Simulation summary

compound  space group  method  Voigt–Reuss–Hill shear modulus [GPa]  E_VRH [GPa]  Poisson's ratio (Voigt–Reuss–Hill average)  vL (polycrystal) [km/s]  polycrystalline transverse sound velocity [km/s]  θD from the mean sound velocity [K]
Ti2TaCu3  Cmmm, No. 65  PET-MAD-S 1.6 (machine-learned potential)  49.33  132.4  0.342  4.740  2.323  321.2